Simulation summary

According to r²SCAN+rVV10, CrRuTe3 in P-31c has a magnetization M of 0.00 μB/atom. At the r²SCAN level, Y$_{5}$C (yttrium carbide) in No. 166 (remark: the magnetic order is undecided) shows a magnetization M of 0.26 μB/atom. According to r²SCAN, colinowensite (BaCuSi$_{2}$O$_{6}$) has a magnetization M of 0.00 μB/atom. According to r²SCAN+rVV10, VSbP in No. 139 has a magnetization M of 0.00 μB/atom. At the r²SCAN level, Ba$_{2}$CuZrN$_{3}$ (barium copper zirconium nitride) in No. 51 shows a magnetization M of 0.00 μB/atom. According to r²SCAN+rVV10, Ag$_{3}$Ga$_{2}$P$_{3}$ (silver gallium phosphide) in No. 81 has a magnetization M of 0.00 μB/atom. According to r²SCAN, the Mn-Ir-Pt compound Mn$_{7}$Ir$_{4}$Pt in No. 115 (remark: the magnetic order is undecided) has a magnetization M of 0.00 μB/atom. According to r²SCAN, Ca$_{3}$Mo$_{9}$P$_{4}$ (calcium molybdenum phosphide) in No. 194 has a magnetization M of 0.00 μB/atom.